DFT results

r²SCAN ΔSCF predicts that an interstitial Cu atom adjacent to Mg on the Al site (Cuᵢ–Mg_Al) in α-Al₂O₃ (charge 0, atom: O with 3 Al at 1.84 to 1.95 Å, 1 Cu at 2.08 Å and 1 Mg at 2.09 Å, 2.1 Å from the defect) (remark: such values missed their lab check) has an EB(O 1s) − EB(O 1s, perfect crystal) of -0.29 eV, an initial-state component of the oxygen 1s XPS chemical shift, referenced to the defect-free host of -0.04 eV and a final-state term of the O 1s CLS (referenced to the defect-free bulk) of -0.25 eV.